Computed values

- VAgCuBaS4 in C2: HSE06 hybrid DFT (remark: doubtful: the cell and its end members may not have kept one structure) excess enthalpy over a mechanical mixture of I222 BaAg2VS4 and I222 BaCu2VS4 1.291 meV atom⁻¹